Simulation summary

CuMgZnGaS4 (space group I-4)
functional: LAK
remark: doubtful: it includes the strain energy of another functional's geometry
E_mix (ref. CuZn2GaS4 and CuMg2GaS4, both I-42m): 0.996 meV per atom